Simulation summary

When Cu3Co (space group Pmmm, orthorhombic) (ε_biax = +2% in the (001) plane) is calculated with GGA-PBEsol (remark: doubtful), the E_strained − E_unstrained is 8.740 meV atom⁻¹.

When CsCNS (space group Pnma, orthorhombic) ([010], [001] shear strain component = +2.4%) is calculated with GGA-PBEsol, the E_strained − E_unstrained is 0.056 meV atom⁻¹ and the shear stress σs is 0.031 GPa.